| formula | symmetry | system | method | remark | formation energy [eV per atom] | experiment |
|---|---|---|---|---|---|---|
| Ga3Te | Fm-3m, cubic | - | PW91 | - | 0.10 | - |
| Sn2Ge7C3 | P3m1, trigonal | - | r²SCAN+rVV10 | doubtful: it includes the strain energy of another functional's geometry | 0.65 | - |
| PbTaCSn | R3m, rhombohedral | - | rev-vdW-DF2 | - | 0.47 | - |
| SnPbSeTe | Pm, monoclinic | - | r²SCAN+rVV10 | - | -0.45 | - |
| TaVO4 | Cmmm | - | PW91 | doubtful: it includes the strain energy of another functional's geometry | -2.69 | - |
| InNa3O2 | Pmmm, orthorhombic | - | DFT (LDA) | - | -1.08 | - |
| Cr3TaNb2C6 | P-6, hexagonal | - | DFT-PBEsol | - | 0.10 | - |
| Pb2SnTiO6 | Amm2, orthorhombic | - | DFT-PBEsol | - | -1.95 | - |
| TiSnS3Se | P3m1, trigonal | - | PET-OMat-S+D3(BJ) (machine-learned potential) | - | -0.88 | - |
| Gd3Au3Sb4 | I-43d | - | PBE+U | - | -0.83 | - |
| Ca4AsBiO | I4mm, tetragonal | - | DFT-PBE | - | -1.61 | - |
| Ga5AlP3As3 | Cm | - | DFT-PBE | doubtful: it includes the strain energy of another functional's geometry | -0.38 | - |
| Pb4CdS4Se | Cm, monoclinic | - | DFT-PBEsol | - | -0.53 | - |
| ScBiFe2O6 | R3, rhombohedral | magnetic ordering: ferromagnetic | LAK | doubtful: it includes the strain energy of another functional's geometry | -1.96 | - |
| B20 CoGe | - | - | MACE-MPA-0 (machine-learned potential) | - | -0.21 | - |
| Ta4AlGeC2 | P-6m2 | - | DFT-PBE | doubtful: it includes the strain energy of another functional's geometry | -0.50 | - |
| β-H2NiO2 | - | initialized in the P-3m1 phase | DFT (LDA) | doubtful: it includes the strain energy of another functional's geometry | -1.02 | formation enthalpy = -129.1 kcal/mol (298 K, EMF and calorimetry) |
| Cd2TeS | P4/mmm, tetragonal | - | MS2 | doubtful: it includes the strain energy of another functional's geometry | -0.33 | - |
| ZrTi3O8 | C222, orthorhombic | - | DFT-PBE | doubtful: it includes the strain energy of another functional's geometry | -3.14 | - |
| SiC | P6_3/mmc, hexagonal | - | DFT (r2SCAN) | - | 0.50 | SiC (3C, F-43m): formation enthalpy = -62.7 kJ/mol (298 K) |
| SrZrGa2Pb2 | Amm2, orthorhombic | - | PET-OMat-S (machine-learned potential) | - | -0.24 | - |
| HfZr4N5 | I4/m, tetragonal | - | DFT-PBEsol | - | -1.97 | - |
| Au2ClI | P4mm, tetragonal | - | DFT (LDA) | doubtful: it includes the strain energy of another functional's geometry | -0.04 | - |
| HfSnTi2O8 | P2 | - | DFT-PBEsol | doubtful: it includes the strain energy of another functional's geometry | -2.89 | - |
| cubic HfO2 | Fm-3m | - | DFT (LDA) | - | -4.00 | HfO2 (phase not stated): formation enthalpy = -1113.7 kJ/mol |
| LaNiIn4 | Cmcm | - | DFT-PBE | - | -0.40 | - |
| Ge4Te3Se | R3m, rhombohedral | - | DFT-PBEsol | - | -0.12 | - |
| MgRuO3 | R-3, rhombohedral | - | rev-vdW-DF2 | doubtful: it includes the strain energy of another functional's geometry | -1.79 | - |
| HfSSe | C2/m, monoclinic | - | PET-OMat-S (machine-learned potential) | doubtful: it includes the strain energy of another functional's geometry | -1.45 | - |
| VSiC2 | P3m1 | - | DFT (LDA) | doubtful: it includes the strain energy of another functional's geometry | 0.05 | - |
| LiCo4PBi2 | P4/mmm, tetragonal | - | PET-OMat-S (machine-learned potential) | - | -0.06 | - |
| LaAgHf2O6 | P4/mmm | - | DFT-PBE | - | -2.98 | - |